compound  symmetry  system  method  remark  result
gas-phase dissociative electron attachment e⁻ + AsMe2(SMe) → AsMe(SMe) + CH3⁻  -  -  CCSD(T)//ωB97X-D3(BJ)  not checked against measurements  thermochemical reaction threshold ΔE(0 K) 2.52 eV
amorphous SiO₂ with 4.1 OH groups/nm²  -  C atom (in a molecule with no bond to the surface; bonded to 2 H, C and Ru) of intact adsorbed RuCpEt(CO)2, surface coverage 0.69 nm⁻²  r2SCAN ΔSCF on r2SCAN+rVV10 geometries  not checked against measurements; one small patch, and a learned potential made the glass; the surface is metastable, as it has a lower form  core-level C 1s binding-energy shift (relative to C bonded to 2 H, C and Ru in gaseous RuCpEt(CO)2) -0.59 eV; initial-state part of the C 1s shift (relative to C bonded to 2 H, C and Ru in gaseous RuCpEt(CO)2) 0.11 eV; final-state (screening) part of the C 1s shift (relative to C bonded to 2 H, C and Ru in gaseous RuCpEt(CO)2) -0.70 eV
amorphous Ga2O3  -  Ga atom (bonded to 5 O; 3.45 Å from the defect) at an O vacancy holding two H (charge +2; as one H on metal and a hydroxyl; the missing O was bonded to 3 Ga; nearest metals Ga at 1.8 Å, Ga at 1.9 Å, Ga at 2.4 Å, Ga at 3.1 Å and Ga at 3.5 Å)  r²SCAN  such values missed their lab check; a learned potential made the glass; the sign means little, as η is near 1  ⁷¹Ga quadrupole coupling C_Q (eQV_zz/h) -16.0 MHz; asymmetry parameter of the nuclear quadrupole interaction 0.93
amorphous HfO₂ with 6.7 OH/nm²  -  tetrakis(dimethylamido)hafnium adsorbed on a full inhibitor layer of chlorotrimethylsilane (bound by SiMe3Cl + H* → SiC3H9* + HCl; 2.5 per nm²), 1.19 nm² supercell  transition-state theory on ωB97M-V//r2SCAN+rVV10  not checked against measurements; one patch of a glass that a learned potential made; with estimated vibrations  Arrhenius activation energy of molecular desorption at 250 °C 0.95 eV; lg(k_des/s⁻¹), molecular desorption, T = 150 °C 7.7; lg(k_des/s⁻¹), molecular desorption, T = 250 °C 9.9; lg(k_des/s⁻¹), molecular desorption, T = 350 °C 11.4
CaRhSn2  Cmcm  r2SCAN structure, axes a < c < b  LAK + Boltzmann transport with a constant mean free path  the same calculation in r2SCAN missed its lab check  nH(295 K) from the magnitude of the mean Hall coefficient 1.98 ×10²² cm⁻³; Hall mobility μH at 295 K per nanometer of mean free path 1.59 cm² V⁻¹ s⁻¹
gas-phase dissociative ionization e⁻ + WCp2 → WCp + Cp⁺ + 2 e⁻  -  -  ωB97M-V//ωB97X-D3(BJ)  not checked against measurements; a ground state's spin is unsure; a structure keeps a stray imaginary mode  thermochemical reaction threshold ΔE(0 K) 14.37 eV
low-density non-crystalline InGaZnO₄ (mass density 5.53 g/cm³)  -  O atom (bonded to 2 In and 2 Ga at 1.88 to 2.24 Å), sample 8, generated by quenching, no defect introduced  HSE06 on r2SCAN geometries  such values missed their lab check; a learned potential made the glass  ¹⁷O quadrupole coupling constant (C_Q) 2.54 MHz
gas-phase dissociative ionization e⁻ + InCl3(PMe3) → InCl2(PMe3) + Cl⁺ + 2 e⁻  -  -  ωB97M-V//ωB97X-D3(BJ)  not checked against measurements  thermochemical reaction threshold ΔE(0 K) 17.05 eV
gas-phase reaction P(OEt)3 → P(OEt)2 + OEt  -  -  ωB97M(2)//PBE0-D3(BJ)  not checked against measurements  bond strength as the dissociation enthalpy at T = 298 K 391.1 kJ mol⁻¹
amorphous Al2O3 with 7.2 OH per nm²  -  reaction O-H* + AlMe2(OiPr) → O-AlMe(OiPr)* + CH4 (AlMe2(OiPr) = isopropoxodimethylaluminium) at a full inhibitor layer of bis(dimethylamino)dimethylsilane (bound by SiMe2(NMe2)2 + H* → SiC4H12N* + C2H7N; 1.8 per nm²), less one molecule per cell,, 1.11 nm² cell  rev-vdW-DF2//r2SCAN+rVV10  not checked against measurements; one patch of a glass that a learned potential made; the slab has a lower form  transition-state energy relative to the separated reactants -1.63 eV; ETS − EIS, with the adsorbed state as initial state (IS) 0.57 eV; change in transition-state energy due to the inhibitor (inhibited − uninhibited, most favorable site on each) -0.03 eV; final-state energy with products adsorbed, relative to reactants at infinite separation -3.23 eV; energy of the separated products relative to the separated reactants -3.05 eV
wurtzite Al₀.₆₇Sc₀.₃₃N alloyed with Zn at 4.17% of the metal sites and O at 4.17% of the non-metal sites  -  zero external stress, random alloy modelled by one Al₃₀Sc₁₆Zn₂N₄₆O₂ SQS  DFT-LDA  -  ε11^S (static, ⊥ c) 9.82; κ33 (static, fixed strain) 15.44
gas-phase dissociative ionization e⁻ + RuCp → Ru⁺ + Cp + 2 e⁻  -  -  ωB97M-V//ωB97X-D3(BJ)  not checked against measurements; unsure, as CCSD(T) disagrees; an atom's spin-orbit lowering may be too small  thermochemical reaction threshold ΔE(0 K) 10.21 eV